Within r²SCAN+SOC, tetragonal CaSn2S3 in I4/mmm is found to have an energy of formation of -1.08 eV/atom. monoclinic Ni4Au2Sn7 in C2/m was studied in r²SCAN+rVV10, where its energy of formation equals -0.19 eV/atom. Within r2SCAN, CoCu3Sn6 in P21/c is found to have an energy of formation of 0.13 eV/atom. Within r²SCAN+D3(BJ)-ATM, monoclinic IrP2 in P21/c is found to have an energy of formation of -0.85 eV/atom. Within BEEF-vdW, SrPtAs2 in Cmcm (remark: doubtful: it includes the strain energy of another functional's geometry) is found to have an energy of formation of -0.77 eV/atom. Within HSE06, monoclinic V3Co7 in C2/m (remark: doubtful: it includes the strain energy of another functional's geometry) is found to have an energy of formation of 0.35 eV/atom. Mg3Ni2In2 in R-3m was studied in PBEsol, where its energy of formation equals -0.18 eV/atom. Within PBEsol, tetragonal Y2Pt2Bi in P4/mbm is found to have an energy of formation of -1.08 eV/atom. Within HSE06, orthorhombic IrAsTe in Pca21 (remark: doubtful: two programs disagree under PBEsol) is found to have an energy of formation of -0.66 eV/atom. Within LDA, trigonal Sn5Te7 in P-3m1 is found to have an energy of formation of -0.21 eV/atom. orthorhombic ScTiCo4Ga6 in Amm2 was studied in MACE-MPA-0 (machine-learned potential), where its energy of formation equals -0.36 eV/atom. Within r2SCAN, VCu2 in Cmcm (remark: doubtful: it includes the strain energy of another functional's geometry) is found to have an energy of formation of 0.17 eV/atom.